r2SCAN predicts that GaVSe₄ in No. 30 (remark: without LO-TO splitting) has a top zone-centre optical mode of 266 1/cm.
PBEsol+SOC predicts that Ca₃Cr₂O₇ in No. 139 (remark: not the ground state) has a density of states within about 0.4 eV of the Fermi energy of 0.410 states/eV per atom, a max. atomic spin moment ms of 1.744 μB and a largest orbital moment magnitude on any atom of 0.034 μB.
PET-OMat-S (machine-learned potential) predicts that PbAs in No. 194 (remark: doubtful: it includes the strain energy of another functional's geometry) has an E − E(C2/m) of 72.69 meV/atom.
r²SCAN+rVV10 gives Hf3Mn2Pd in P4/mmm (+2% biaxial strain in the (110) plane) a density of states within about 0.2 eV of the Fermi energy of 0.417 states/eV per atom.
LDA gives In₂Al₄As₃P₃ in No. 156 (+1.5% biaxial strain parallel to (0001)) (remark: doubtful: the result may owe much to the strain of another method's geometry) a calculated Eg (direct) of 0.839 eV.
vdW-DF-C09 gives ordered Mg₀.₁₂₅Zn₀.₈₇₅O in No. 8 a calculated Eg (direct) of 1.155 eV.
r²SCAN+SOC predicts that Cs₂Ca₂H₂Cl₃F in No. 67 has an electron band mass of 0.60 m_e.
optB88-vdW gives ZrTi2C3 in Immm a density of states within about 0.2 eV of the Fermi energy of 0.153 states/eV per atom.
r²SCAN-L gives K2AcBiS4 in P2/m (remark: doubtful) an electron band mass of 0.46 m_e.
HSE06 gives CoNi₄Cu₂ in No. 12 (remark: doubtful: the cell isn't fully relaxed) a density of states within about 0.2 eV of the Fermi energy of 0.269 states/eV per atom, a spin polarization near EF of -22.73 % and a max. atomic spin moment ms of 2.151 μB.
r2SCAN predicts that NiCu₅Sn₂ in No. 25 has a density of states within about 0.2 eV of the Fermi energy of 0.330 states/eV per atom.
r2SCAN gives Rb₂UF₆ in No. 189 (remark: doubtful; without LO-TO splitting) a top zone-centre optical mode of 451 1/cm.